{"formula": "organosilicate glass (SiCOH) with CH3/Si = 2/3 (Si27C18O45H54 model)", "case": "reaction Si-O + H2 → Si-H + H-O of one molecule with one Si-O bond, at one 1.63 Å bond picked for a low transition state, with the attacked Si bonded to 3 O and 1 C, and the leaving O to 2 Si at an angle of 134° to the bond", "xc": "transition-state theory on r²SCAN+rVV10", "remark": "not checked against measurements; the glass is a bond-switching model; no tunnelling or back reaction", "log10(A/s⁻¹) at 25 °C (ZPE term included in A)": 10.8, "log10 of the rate constant in s⁻¹ from the pre-reaction complex at 400 °C": -7.0, "log10 of the reaction rate per bond in s⁻¹ at 400 °C, in equilibrium with the gas at 1 bar": -12.0, "log10(A/s⁻¹) at 400 °C (ZPE term included in A)": 10.7, "log10 of the rate constant in s⁻¹ from the pre-reaction complex at 900 °C": 0.4, "log10 of the reaction rate per bond in s⁻¹ at 900 °C, in equilibrium with the gas at 1 bar": -4.1}
{"formula": "hydrogenated amorphous silicon carbon nitride (SiCN:H) with 39 at.% H (model composition Si36N22C28H54)", "case": "reaction Si-H + HF → Si-F + H2 of one molecule with one Si-H bond, at one 1.49 Å bond picked for a low transition state, with the attacked Si bonded to 1 H, 2 N and 1 C, and the leaving H to 1 Si", "xc": "transition-state theory on r²SCAN+rVV10", "remark": "not checked against measurements; the glass is a bond-switching model; other bonds change too; the highest of 2 saddles; rough, as the saddle's unstable mode wasn't resolved; no tunnelling or back reaction", "log10(A/s⁻¹) at 900 °C (ZPE term included in A)": 12.8}
{"formula": "amorphous hydrogenated silicon carbide (a-SiC:H) containing 42 at.% hydrogen (Si40C44H60 model)", "case": "reaction Si-H + NH3 → Si-NH2 + H2 of one molecule with one Si-H bond, at one 1.49 Å bond picked as typical, with the attacked Si bonded to 1 H, 2 C and 1 Si, and the leaving H to 1 Si", "xc": "transition-state theory on r²SCAN+rVV10", "remark": "not checked against measurements; the glass is a bond-switching model; no tunnelling or back reaction", "log10(A/s⁻¹) at 25 °C (ZPE term included in A)": 13.7, "log10 of the rate constant in s⁻¹ from the pre-reaction complex at 400 °C": -2.5, "log10 of the reaction rate per bond in s⁻¹ at 400 °C, in equilibrium with the gas at 1 bar": -8.3, "log10(A/s⁻¹) at 400 °C (ZPE term included in A)": 12.4, "log10 of the rate constant in s⁻¹ from the pre-reaction complex at 900 °C": 3.5, "log10 of the reaction rate per bond in s⁻¹ at 900 °C, in equilibrium with the gas at 1 bar": -2.3}
{"formula": "amorphous Si2N2O network", "case": "reaction Si-O + H2 → Si-H + H-O of one molecule with one Si-O bond, at one 1.65 Å bond picked as typical, with the attacked Si bonded to 1 O and 3 N, and the leaving O to 2 Si at an angle of 115° to the bond", "xc": "transition-state theory on r²SCAN+rVV10", "remark": "not checked against measurements; a learned potential made the glass; no tunnelling or back reaction", "log10(A/s⁻¹) at 25 °C (ZPE term included in A)": 12.5, "log10 of the rate constant in s⁻¹ from the pre-reaction complex at 400 °C": -7.2, "log10 of the reaction rate per bond in s⁻¹ at 400 °C, in equilibrium with the gas at 1 bar": -17.6, "log10(A/s⁻¹) at 400 °C (ZPE term included in A)": 12.4, "log10 of the rate constant in s⁻¹ from the pre-reaction complex at 900 °C": 1.1, "log10 of the reaction rate per bond in s⁻¹ at 900 °C, in equilibrium with the gas at 1 bar": -7.3}